Calculated properties

crystal; symmetry; system; method; maximum PF/τ at 300 K [×10¹⁰ W/(m K² s)]; maximum PF/τ at 600 K [×10¹⁰ W/(m K² s)]; maximum PF/τ at 900 K [×10¹⁰ W/(m K² s)]
LiDyS2; #166; electron carriers; HSE06; 11; 31; 55
KTiPSe5; #12; electron carriers; HSE06 with spin–orbit coupling; 9.9; 13; 13
Zn2NI; Pnma; electrons; HSE06 with spin–orbit coupling; 1.8; 5.1; 9.3
zinc gallium selenide; #111; p-type transport; r2SCAN with spin–orbit coupling; 15; 48; 77